First-principles data

The 193Ir Mössbauer spectrum of Ir2SnSi2 (space group I4/mmm) was studied in DFT-r2SCAN, where its isomer shift against Ir metal (Ir) equals 0.89 mm/s.
Within DFT-r2SCAN, the 193Ir Mössbauer spectrum of orthorhombic LaIrAl₄ (space group Pmma) is found to have an isomer shift against Ir metal (Ir) of 0.72 mm/s.
Within DFT-r2SCAN, the 193Ir Mössbauer spectrum of tetragonal LaRhIrSnP (space group P4/nmm) is found to have an isomer shift against Ir metal (Ir) of -0.78 mm/s.
The 193Ir Mössbauer spectrum of trigonal SrTiIrO₆ (space group P312) was studied in DFT-r2SCAN, where its isomer shift against Ir metal (Ir) equals 0.85 mm/s.
The 193Ir Mössbauer spectrum of tetragonal Rh₄Ir₄Pt₅ (space group I4/m) was studied in DFT-r2SCAN, where its isomer shift against Ir metal (Ir) equals 0.13 mm/s.
The 193Ir Mössbauer spectrum of Sr3IrAu (space group C2/m) was studied in DFT-r2SCAN, where its isomer shift against Ir metal (Ir) equals 2.25 mm/s.
Within DFT-r2SCAN, the 193Ir Mössbauer spectrum of trigonal RhIr₂Si₂ (space group P3̄m1) is found to have an isomer shift against Ir metal (Ir) of -0.32 mm/s.
The 193Ir Mössbauer spectrum of tetragonal Y₄Fe₃IrSi₄ (space group P4̄m2) was studied in DFT-r2SCAN, where its isomer shift against Ir metal (Ir) equals 0.72 mm/s.
Within DFT-r2SCAN, the 193Ir Mössbauer spectrum of tetragonal CaRh₂IrC (space group P4/mmm) is found to have an isomer shift against Ir metal (Ir) of -0.22 mm/s.
Within DFT-r2SCAN, the 193Ir Mössbauer spectrum of monoclinic IrCu₂Zn₂ (space group C2/c) is found to have an isomer shift against Ir metal (Ir) of -0.31 mm/s.
The 193Ir Mössbauer spectrum of Ti2Ir2Au (space group P4/mbm) was studied in DFT-r2SCAN, where its isomer shift against Ir metal (Ir) equals 1.53 mm/s.
The 193Ir Mössbauer spectrum of CaIrAlSi2 (space group I-4m2) was studied in DFT-r2SCAN, where its isomer shift against Ir metal (Ir) equals 0.02 mm/s.
The 193Ir Mössbauer spectrum of orthorhombic Y₂IrCuGa₄ (space group Amm2) was studied in DFT-r2SCAN, where its isomer shift against Ir metal (Ir) equals 0.19 mm/s.
The 193Ir Mössbauer spectrum of Ba4IrI2Br (space group P2/m) was studied in r2SCAN+rVV10, where its isomer shift against Ir metal (Ir) equals 2.94 mm/s.
Within DFT-r2SCAN, the 193Ir Mössbauer spectrum of cubic K₂LuIrO₆ (space group Fm3̄m) is found to have an isomer shift against Ir metal (Ir) of 1.54 mm/s.
The 193Ir Mössbauer spectrum of orthorhombic CsIrWO₆ (space group Imma) was studied in DFT-r2SCAN, where its isomer shift against Ir metal (Ir) equals -0.16 mm/s.
The 193Ir Mössbauer spectrum of orthorhombic V₁₂IrAl₃ (space group Pmmm) was studied in DFT-r2SCAN, where its isomer shift against Ir metal (Ir) equals 2.55 mm/s.
The 193Ir Mössbauer spectrum of rhombohedral Ni₂RuIrAl₄ (space group R3̄m) was studied in DFT-r2SCAN, where its isomer shift against Ir metal (Ir) equals 0.63 mm/s.
Within DFT-r2SCAN, the 193Ir Mössbauer spectrum of tetragonal MoIrGa (space group I4mm) is found to have an isomer shift against Ir metal (Ir) of 0.28 mm/s.
The 193Ir Mössbauer spectrum of cubic ScRuIrAl (space group F4̄3m) was studied in DFT-r2SCAN, where its isomer shift against Ir metal (Ir) equals 0.27 mm/s and its quadrupole splitting (Ir) equals 0.00 mm/s.
Within DFT-r2SCAN, the 193Ir Mössbauer spectrum of orthorhombic Zr₃Ir₂PdZnGa₂ (space group Amm2) is found to have an isomer shift against Ir metal (Ir) of 1.62 mm/s.
The 193Ir Mössbauer spectrum of cubic TaMnFeIr (space group F4̄3m) was studied in DFT-r2SCAN, where its isomer shift against Ir metal (Ir) equals 1.53 mm/s and its quadrupole splitting (Ir) equals 0.00 mm/s.
Within DFT-r2SCAN, the 193Ir Mössbauer spectrum of tetragonal SrTiNbIr₂ (space group I4̄m2) is found to have an isomer shift against Ir metal (Ir) of 2.86 mm/s.
The 193Ir Mössbauer spectrum of tetragonal CaIrGeSi₂ (space group I4mm) was studied in DFT-r2SCAN, where its isomer shift against Ir metal (Ir) equals 0.80 mm/s.
The 193Ir Mössbauer spectrum of TaVMn2Ir2Al2 (space group P-4m2) was studied in DFT-r2SCAN, where its isomer shift against Ir metal (Ir) equals 1.03 mm/s.
The 193Ir Mössbauer spectrum of tetragonal Zr₅Co₂Ir (space group I4/mcm) was studied in DFT-r2SCAN, where its isomer shift against Ir metal (Ir) equals 2.47 mm/s.
Within DFT-r2SCAN, the 193Ir Mössbauer spectrum of LiIrTeO6 (space group P-31c) is found to have an isomer shift against Ir metal (Ir) of 0.00 mm/s.
Within DFT-r2SCAN, the 193Ir Mössbauer spectrum of cubic Ti₆IrBi (space group Pm3̄) is found to have an isomer shift against Ir metal (Ir) of 1.58 mm/s.
Within DFT-r2SCAN, the 193Ir Mössbauer spectrum of orthorhombic MoNi₂Ir (space group Pnma) is found to have an isomer shift against Ir metal (Ir) of 1.26 mm/s.
Within DFT-r2SCAN, the 193Ir Mössbauer spectrum of BaCaIr2N2 (space group P-4m2) is found to have an isomer shift against Ir metal (Ir) of 1.77 mm/s.
The 193Ir Mössbauer spectrum of rhombohedral SrNiIrZn (space group R3m) was studied in DFT-r2SCAN, where its isomer shift against Ir metal (Ir) equals 0.86 mm/s.
Within DFT-r2SCAN, the 193Ir Mössbauer spectrum of tetragonal YCoIrGe₂ (space group I4̄m2) is found to have an isomer shift against Ir metal (Ir) of -0.15 mm/s.